rammelsbergite (nickel diarsenide), nickel-site copper, 1 of 8 replaced; PET-OMat-S (machine-learned potential); ΔE_sub 1.13 eV
Sc2Ni2Sn (P4/mbm), (100) surface, 3.5 Å film; LDA; DOS within ~0.2 eV of EF 0.629 states/eV per atom
Ge2Bi3SbTe8 (Pm, No. 6), nanosheet, 2-layer slab; HSE06@PBE (remark: doubtful); conduction band minimum below the vacuum level 4.04 eV
tungsten molybdenum nitride (WMoN2) (Imm2, No. 44), (1 0 0)-oriented surface, slab thickness = 5.7 Å; PBEsol; surface energy σ 2.15 J/m^2
LuThAl6 (P-6m2), (11-20) surface, 15.7 Å film; r2SCAN; surface energy σ 1.39 J/m^2
Ga2Al2PAs3 (Amm2, No. 38); GW (G0W0@PBE); calculated electronic band gap 1.81 eV
zinc-blende HgSe (F-43m), (110) surface, 17.4 Å film; PBEsol; conduction band minimum below the vacuum level 5.16 eV
BiSbTe3 (P21/m, No. 11); PBE+D3(BJ); average spacing between neighboring layers 10.17 Å
magnesium zinc oxide (MgZnO2) (P3m1, No. 156); PBE+D3; calculated widest band gap in the vicinity of the Fermi level 1.690 eV; calculated energy gap between occupied and unoccupied states 1.690 eV; vs measured: Mg0.5Zn0.5O (alloy): band gap 4.5 eV (film, metastable solid solution)
chalcopyrite CaGeN2, (1 1 0)-oriented surface, slab thickness = 7.7 Å; PET-MAD-S 1.6 (machine-learned potential); surface energy σ 1.40 J/m^2
Ge3Sn (P3m1, No. 156), germanium-site aluminum (next to 1 Ge and 3 Sn), 1 of 27 replaced; WC; DOS within ~0.4 eV of EF 0.128 states/eV per atom
GaP (R-3m), (11-20) surface, 5.8 Å film; PBE; IP 4.95 eV; vs measured: GaP (F-43m): ionisation energy 6.05 eV